crystal	system	functional	remark	result
F_O defect in a-In-Ga-Zn-O with a cation ratio of In:Ga:Zn = 1:3:2	where the host O had bonds of 1.87 Å to Ga and 2.07 and 2.07 Å to In, Fermi level at the bottom of the conduction band, with respect to 1/2 F2 and 1/2 O2	hybrid DFT (HSE06)	a learned potential made the glass; not checked against measurements; one site in one model	formation energy in charge state +1 -0.53 eV
SiClI2 on Si-terminated tetragonal MoSi2(112)	-	r2SCAN+rVV10//rev-vdW-DF2	the same calculation in rev-vdW-DF2 missed its lab check	formation energy (gas-phase reference states: HCl, SiH4, HI, H2) -3.67 eV
Ir(CO)3 adsorbed on the Ir (111) facet	-	rev-vdW-DF2	this method missed its lab check	E_f (vs. Ir(s), CH4(g), H2O(g), H2(g)) 3.76 eV
CH3CH(C)NC(CH3)O adsorbed on Co(0001)	-	optB88-vdW//rev-vdW-DF2	the same calculation in rev-vdW-DF2 missed its lab check	formation energy (gas-phase reference states: CH4, NH3, H2O, H2) 4.52 eV
an interstitial O2 molecule in amorphous In-Ga oxide (In:Ga = 1:1)	mean over sites beside voids, Fermi level at the conduction band minimum, against O2 gas	HSE06 (relaxed in HSE06)	a learned potential made the glass; not checked against measurements, and a related check on crystals missed; without dispersion	formation energy in charge state 0 1.24 eV; formation energy in charge state -1 0.54 eV; formation energy in charge state -2 0.00 eV
Al(CH3)2 adsorbed on the Ru (0001) facet	-	optB88-vdW//rev-vdW-DF2	the same calculation in rev-vdW-DF2 missed its lab check; some starts fell apart, so it may be short-lived	ΔEf (vs. Al(s), CH4(g), H2(g)) -0.55 eV
Al(iPr-amd)(CH3) adsorbed on Al/Co-terminated CoAl(110)	iPr-amd: N,N'-diisopropylacetamidinate	r2SCAN+rVV10//rev-vdW-DF2	the same calculation in rev-vdW-DF2 missed its lab check; some starts fell apart, so it may be short-lived; the slab's lower magnetic state isn't used	E_f (vs. Al(s), CH4(g), NH3(g), H2(g)) 5.09 eV
C2/HfN(100) with mixed Hf/N termination	-	RPBE//rev-vdW-DF2	the same calculation in rev-vdW-DF2 missed its lab check; the program warned about an electronic state	E_f (vs. CH4(g), H2(g)) 4.20 eV
F occupying the oxygen site in a-InGaZnO4 cooled from the melt at 270 K/ps	O site, original bond lengths Ga–O 1.88 Å, In–O 2.08 and 2.36 Å, Zn–O 2.28 Å, EF at the CBM, referenced to ½F2 and ½O2	DD-PBE0	a learned potential made the glass; not checked against measurements; one site in one model; includes a lasting rearrangement of the glass	formation energy in charge state -1 -0.23 eV
Rh(hfac)(CO) adsorbed on Rh(111)	hfac: hexafluoroacetylacetonate	optB88-vdW//rev-vdW-DF2	the same calculation in rev-vdW-DF2 missed its lab check	formation energy relative to Rh(s), CH4(g), H2O(g), HF(g) and H2(g) 9.62 eV
SiH2N(CH3)2/HfSi(210) (Si termination, lattice parameters b < c < a)	-	optB88-vdW//rev-vdW-DF2	the same calculation in rev-vdW-DF2 missed its lab check	formation energy (gas-phase reference states: CH4, NH3, SiH4, H2) -0.15 eV
Ta(CH3NCH2) adsorbed on Si-terminated TaSi2(10-12)	-	rev-vdW-DF2	this method missed its lab check	E_f (vs. Ta(s), CH4(g), NH3(g), H2(g)) 1.34 eV
BBB/NiSi(111) with mixed Ni/Si termination	-	rev-vdW-DF2	this method missed its lab check; the surface itself rearranges	E_f (vs. BH3(g), H2(g)) -1.94 eV
missing O atom near the interface of amorphous HfO2 with amorphous In2O3	5.3 Å into a-In2O3 from interface 2, 4 In neighbors (EF = E_VBM of a-In2O3, μ set by O2 molecules)	HISS	one site in one model; the defect moves or rebonds away from this site; not converged with the cell's size; a lower structure may be missing; not checked against measurements	defect formation energy in charge state +2 -3.97 eV
Co(PF3)4/CoSi(100) with mixed Co/Si termination	-	RPBE//rev-vdW-DF2	the same calculation in rev-vdW-DF2 missed its lab check; some starts fell apart, so it may be short-lived	E_f (vs. Co(s), HF(g), PH3(g), H2(g)) -4.77 eV
near-interface O vacancy in HfO2/Si(001)	0.3 Å into the amorphous HfO2 from interface 1, the upper (001) face of Si against HfO2, at a site bonded to 1 Hf + 2 Si, Fermi level at the VBM of Si, against O2 molecules	HISS	one site in one model; the defect moves or rebonds away from this site; a nearby site is lower; not checked against measurements	defect formation energy in charge state 0 5.09 eV
interstitial F in amorphous Ga2O3	at a site where it rests at charge -1 as a fluoride ion, with F bonded to Ga at 1.86 Å, Ga at 2.23 Å, Fermi level at the conduction band minimum, against ½F2	DFT (r2SCAN)	a learned potential made the glass; not checked against measurements; one site in one model	formation energy in charge state -1 -3.43 eV
Cl_O defect in a-In-Ga-Zn-O with a cation ratio of In:Ga:Zn = 4:2:3	O position, pre-defect bond distances (Å): 1.82 (Ga), 1.97 (Zn), 2.02 (Zn), 2.26 (In), EC − EF = 0, ref. ½Cl2 and ½O2	DFT (r2SCAN)	a learned potential made the glass; not checked against measurements; one site in one model; in a larger cell the conduction band may take its electrons; includes a lasting rearrangement of the glass	formation energy in charge state -1 3.48 eV
Ti(N(CH3)2)Cl adsorbed on Si-terminated C49-TiSi2(021) (axes a < c < b)	-	rev-vdW-DF2	this method missed its lab check	formation energy relative to Ti(s), CH4(g), NH3(g), HCl(g) and H2(g) -1.76 eV
interstitial oxygen in amorphous indium zinc oxide (In:Zn = 1:5)	at a site where it rests at charge 0 as a peroxide ion, with O bonded to In at 2.16 Å, In at 2.21 Å, and O bonded to Zn at 1.97 Å, Zn at 2.00 Å, Fermi level at the conduction band minimum, against ½O2	hybrid DFT (HSE06)	a learned potential made the glass; not checked against measurements, and a related check on crystals missed; a single hole may be bound too weakly; one site in one model; a lower form of another sort isn't counted	formation energy in charge state -1 0.25 eV
CH2CHN/NiAl(110) with mixed Al/Ni termination	-	RPBE//rev-vdW-DF2	the same calculation in rev-vdW-DF2 missed its lab check	formation energy w.r.t. CH4(g) + NH3(g) + H2(g) 3.47 eV
interstitial F in amorphous In-Ga-Zn oxide (In:Ga:Zn = 4:1:1)	at a site where it rests at charge -1 as a fluoride ion, with F bonded to In at 2.09 Å, In at 2.13 Å, Fermi level at the conduction band minimum, against ½F2	DD-PBE0	a learned potential made the glass; not checked against measurements; one site in one model	formation energy in charge state -1 -3.77 eV
NH2 adsorbed on Ni(111)	-	rev-vdW-DF2	this method missed its lab check	E_f (vs. NH3(g), H2(g)) -0.42 eV
W(CH2)(CH3) adsorbed on the W (110) facet	-	r2SCAN+rVV10//rev-vdW-DF2	the same calculation in rev-vdW-DF2 missed its lab check	ΔEf (vs. W(s), CH4(g), H2(g)) 1.30 eV
SiH2Cl adsorbed on Si-terminated TiSi(210) (axes b < c < a)	-	RPBE//rev-vdW-DF2	the same calculation in rev-vdW-DF2 missed its lab check	formation energy w.r.t. SiH4(g) + HCl(g) + H2(g) -1.09 eV
P_In defect near the interface between Al2O3 and In-terminated InP(001)	0.9 Å into the InP from interface 1, the upper cation-terminated (001) face of InP against Al2O3, at a site bonded to 3 O + 2 P, Fermi level at the VBM of InP, against black P and tetragonal In	hybrid DFT (HSE06)	one site in one model; a charge may be bound only by the small cell; a hybrid's energy for a metal is a doubtful reference; not checked against measurements	defect formation energy in charge state -2 5.36 eV
interstitial oxygen in amorphous gallium zinc oxide (Ga:Zn = 1:1)	at a site where it rests at charge 0 as a peroxide ion, with O bonded to Zn at 2.10 Å, Ga at 2.25 Å, Ga at 2.27 Å, Zn at 2.34 Å, and O bonded to Zn at 1.98 Å, Zn at 2.06 Å, Zn at 2.06 Å, Fermi level at the conduction band minimum, against ½O2	hybrid DFT (HSE06)	a learned potential made the glass; not checked against measurements, and a related check on crystals missed; one site in one model	formation energy in charge state 0 1.27 eV; formation energy in charge state -2 -1.75 eV
interstitial F in amorphous In-Ga-Zn-O with an In:Ga:Zn atomic ratio of 3:2:1	site of a three-coordinate fluoride anion at charge -1, F bound to two Zn atoms at 2.00 and 2.40 Å and one In at 2.26 Å, Fermi energy at the conduction band edge, with respect to ½F2	hybrid DFT (HSE06)	a learned potential made the glass; not checked against measurements; one site in one model	formation energy in charge state -1 -3.04 eV
PFO adsorbed on the Mo (110) facet	-	optB88-vdW//rev-vdW-DF2	the same calculation in rev-vdW-DF2 missed its lab check	formation energy (gas-phase reference states: H2O, PH3, HF, H2) -3.09 eV
interstitial oxygen in amorphous indium gallium oxide (In:Ga = 3:1)	at a site where it rests at charge 0 as a peroxide ion, with O bonded to In at 2.12 Å, In at 2.13 Å, In at 2.63 Å, and O bonded to In at 2.16 Å, In at 2.41 Å, In at 2.54 Å, Fermi level at the conduction band minimum, against ½O2	DFT (r2SCAN)	a learned potential made the glass; not checked against measurements, and a related check on crystals missed; one site in one model	formation energy in charge state 0 0.74 eV; formation energy in charge state -2 -0.11 eV
N_O defect in a-In-Ga-Zn-O with a cation ratio of In:Ga:Zn = 5:1:3	Fermi level at the conduction band edge, reference states ½N2 and ½O2, oxygen site with original nearest neighbors Ga (1.88 Å) and In (2.16, 2.18, 2.23 Å)	DFT (r2SCAN)	a learned potential made the glass; not checked against measurements, and a related check on crystals missed; one site in one model	formation energy in charge state +1 5.51 eV; formation energy in charge state -1 4.86 eV
one extra H2O molecule (intact or dissociated into two OH groups) in amorphous In-Ga-Zn-O (In:Ga:Zn = 3:1:2)	at a site beside a void where it rests at charge 0 as two hydroxyls, with O bonded to Zn at 1.90 Å, Zn at 1.96 Å, and O bonded to Zn at 1.93 Å, Zn at 2.04 Å, Zn at 2.13 Å, Fermi level at the conduction band minimum, against water vapour	DFT (r2SCAN)	a learned potential made the glass; not checked against measurements, and a related check on crystals missed; without dispersion; one site in one model; includes a lasting rearrangement of the glass	formation energy in charge state 0 -1.95 eV